Within DFT (r2SCAN), phosphorus at the gallium position in chalcopyrite silver gallium telluride (1 of 8 replaced) is found to have a substitution energy E_sub of 2.55 eV. Within rev-vdW-DF2, a sheet of PtSn2Hf2Se10 [Cm, #8] (1 ML) is found to have an E_vac − E_CBM of 5.04 eV. Zn2Sn4Cd2O7N [P1, #1] (closely spaced dopants) was studied in optPBE-vdW (remark: doubtful: it includes the strain energy of another functional's geometry), where its pair interaction energy E_int (negative values indicate attraction) equals -0.043 eV. Within mBEEF, a (010)-oriented CuPtLa2Mg4 surface [Amm2, #38] (d_slab = 8.7 Å) is found to have a work function φ of 3.30 eV. Within DFT (r2SCAN), GaB4P4Sb [I-4, #82] is found to have an electron effective mass of 0.31 m_0. Within hybrid DFT (HSE06), a (101)-oriented Nb3Si2 surface [P4/mbm, #127] (d_slab = 6.2 Å) is found to have a near-Fermi-level density of states (DOS, window half-width ≈ 0.2 eV) of 0.462 states/eV per atom. A (101) film of Ta5W4Zn (about 13 Å thick ({510} on the underlying cubic axes), with V for the outermost Ta) was studied in HISS, where its magnetization M equals 0.14 Bohr magnetons per atom. Within DFT (PBEsol), the (010) surface of TiRh6Al5 [Cmmm] (6.3 Å film) is found to have a surface energy of 2.04 J/m². A (10-10) film of SnFe3 (~9 Å thick, outermost Sn replaced by Pb) was studied in HSE03, where its near-Fermi-level density of states (DOS, window half-width ≈ 0.2 eV) equals 0.338 states/eV per atom, its spin polarization near the Fermi level equals -29.97 % and its largest on-site spin moment equals 3.039 Bohr magnetons. Within HSEsol, a (010)-oriented GaNi2La2 surface [C2/c, #15] (d_slab = 5.5 Å) (remark: doubtful: it includes the strain energy of another functional's geometry) is found to have a surface energy of 1.04 J/m². Sc4ZrCu5 [P4/mmm] was studied in MACE-MPA-0 (machine-learned potential), where its heat of formation equals -0.24 eV atom⁻¹. Within DFT (r2SCAN), Ti10PdPt [C2/m] (remark: doubtful: the cell and its end members may not have kept one structure) is found to have an alloy formation enthalpy from the Cmmm parent compounds Ti5Pd and Ti5Pt of -2.445 meV/atom.